TASK predicts that the nitrogen vacancy with added fluorine near the interface of pseudomorphic Al<sub>0.25</sub>Ga<sub>0.75</sub>N on GaN(0001) (1.0 Å into the Al0.25Ga0.75N from interface 1, the Ga face, (0001), of GaN against Al0.25Ga0.75N) (remark: one site in one model; shallow levels aren't counted) has a preferred charge state in the p-type limit (Fermi level at the GaN VBM) of 2 e and a lowest-energy charge state with the Fermi level at the GaN CBM of 0.00 e.